Q: What does PBEsol give for L12 Ni3Ge (space group Pm-3m) (+1.6% uniaxial strain along [111])?
A: The ρλ along the c-axis is 27.25 10⁻¹⁶ Ω m², the ΔE vs. the undeformed cell is 2.631 meV/atom and the uniaxial tensile stress (negative in compression) is 4.720 GPa.

Q: What does PBEsol give for Ti2NbCN2 (space group I4mm, No. 107) (in the Ti2VCN2 lattice)?
A: The ρλ along the c-axis is 14.50 10⁻¹⁶ Ω m².

Task: estimate the PBE result for B2 PdCu (space group Pm-3m, No. 221) (under biaxial strain of +2.4% in the (001) plane, other dimensions fixed).
Answer: ρλ along the c-axis 10.36 10⁻¹⁶ Ω m², ΔE vs. the undeformed cell 13.81 meV/atom and mean in-plane stress (negative in compression) 6.598 GPa

Q: What does r²SCAN give for gamma-CuTi-type TiAg (under biaxial strain of +3% in the (001) plane, other dimensions fixed)?
A: The ρλ along the c-axis is 29.39 10⁻¹⁶ Ω m² and the mean in-plane stress (negative in compression) is 6.544 GPa.